TiV3Mn4 (Pmmm)
functional: DFT-r2SCAN
slope of ln(magnetic moment) vs. ln(volume): 2.84
K: 66.7 GPa

BaSr2Po3 (P-3m1, No. 164)
functional: r2SCAN+rVV10
Ba 5p orbital occupancy per atom: 6.0
VBM-referenced center of mass of the occupied Ba 5p partial DOS: -13.05 eV
Po 6p orbital occupancy per atom: 5.4
VBM-referenced center of mass of the occupied Po 6p partial DOS: -1.28 eV

C20H13N3OS (P-1, No. 2)
functional: r2SCAN+rVV10
me*: 7.50 m_0

Nb4W5 (I4/mmm, No. 139)
functional: DFT-r2SCAN
ωp: 6.79 eV
rms Fermi velocity ⟨v_F²⟩^(1/2): 7.39 ×10⁵ m/s
product of electrical resistivity ρ and carrier mean free path λ: 8.40 ×10⁻¹⁶ Ω m²
lowest plasma frequency ωp: 6.42 eV
largest principal plasma frequency: 7.46 eV
ρλ product along the best axis: 6.98 ×10⁻¹⁶ Ω m²

MnCu5Ge2 (P4/mmm, No. 123)
functional: DFT-r2SCAN
shear modulus of elasticity: 42.7 GPa
Young's modulus E: 115 GPa
ν: 0.35
ρ_calc: 8.43 g/cm^3
K: 127 GPa
elastic anisotropy index Aᵁ: 0.23

La3Pd3In2Sn (Amm2, No. 38)
functional: DFT-r2SCAN
Fermi-level density of states g(EF) in the presence of SOC: 0.64 per eV per atom

Ba4PdZn3 (Pmm2, No. 25)
functional: DFT-r2SCAN
Bader volume averaged over Ba sites: 34.8 Å^3
Bader volume averaged over Pd sites: 36.3 Å^3
Bader volume averaged over Zn sites: 33.8 Å^3

Cu4AgAu5 (P4/mmm, No. 123)
functional: DFT-r2SCAN
Cu 3d PDOS at EF (states/eV/Cu atom): 0.10
Ag 4d PDOS at EF (states/eV/Ag atom): 0.041
Au 5d PDOS at EF (states/eV/Au atom): 0.091